First-principles data

Formula, Space group, Method, Remark, Formation energy [eV per atom], experiment
magnesium molybdate, C2/c, r2SCAN+rVV10, -, -2.49, MgMoO4 (C2/m): formation enthalpy -329.9 kcal/mol (298 K)
Ta3CrMo2Co3Pt3, P-1, HSE06, doubtful: it relaxed to a cell whose proportions differ from the given one's by over 8%, -0.33, -